Calculations on LuCl (#187) (temperature: 300, mass of: Cl, mass: 4.0) with Boltzmann equation in PET-MAD, on a structure that the potential relaxed and DFT didn't, with Cl's mass set to 4 yield a mean width of the phonons, as a share of their frequency, at 300 K by the Boltzmann equation in a learned potential, with one element's mass changed of 9.22 %.
Calculations on CsKSnTe3 (P21/c) (temperature: 300, mass of: K, mass: 132.9) with Boltzmann equation in PET-MAD, on a structure that the potential relaxed and DFT didn't, with K's mass set to 132.9 yield a mean width of the phonons, as a share of their frequency, at 300 K by the Boltzmann equation in a learned potential, with one element's mass changed of 9.07 %.